Simulation summary

- monoclinic O3RbTa [#12]: r²SCAN weighted surface energy of the Wulff shape 0.49 J/m², fractional area of the dominant set of symmetry-equivalent faces on the Wulff polyhedron 50 %, Wulff shape flatness 1.386, elongation of the Wulff polyhedron 1.04, particle sphericity from the Wulff construction 0.83, ΔEf (5 nm particle) -2.781 eV per atom
- AgAlSeS [Cc]: DD-r2SCANH with spin-orbit coupling smallest vertical gap relative to the band gap Eg, both from DD-r2SCANH 0.00 eV
- ordered Sn0.125Si0.875 [#215], (311) face: r²SCAN (remark: may be polar) surface energy 1.25 J/m²
- Ca2In3Sn3 [#47]: r²SCAN net magnetic moment μ 0.00 Bohr magnetons per atom
- Pd5Se8 [#216]: r²SCAN cell volume per atom 22.2 Å³/atom
- B2Ti3 [#127], (110) face: PBEsol electron work function 3.42 eV
- B2CaHfO6 [#148]: DD-RSH-CAM with spin-orbit coupling calculated DD-RSH-CAM direct–fundamental gap difference Eg,dir − Eg 0.00 eV
- ordered Mg0.125Zn0.875O [#8]: r²SCAN mass density 5.36 g/cm³, E_compound − E_competing phases 12 meV atom⁻¹, E_coh 3.96 eV per atom
- Ba2Ti6O13 [C2/m], (100) surface, slab: large: learned potential, on a structure that it relaxed and DFT didn't H adsorption energy from a machine-learned potential (geometry optimized with that potential, not DFT) -0.59 eV, S adsorption energy from a machine-learned potential (geometry optimized with that potential, not DFT) -2.32 eV, hydrogen adsorption energy minus sulfur adsorption energy from a machine-learning force field (MLFF), on an MLFF-optimised structure not optimised by DFT 1.73 eV
- Ni5Pd2 [#72], (120) face: r²SCAN surface energy 1.75 J/m²
- Ag16BiAl15Te8Se24 [P1], (112) surface: r²SCAN surface energy 0.35 J/m²
- Ta3Ru4Cu [Pmmm], (111) surface: r²SCAN surface energy 2.75 J/m²